| crystal | space group | system | method | calculated band gap [eV] |
|---|---|---|---|---|
| SnPbO<sub>2</sub> | Pmn2<sub>1</sub> | SL with (m, n) = (2, 2) | rev-vdW-DF2 | 1.49 |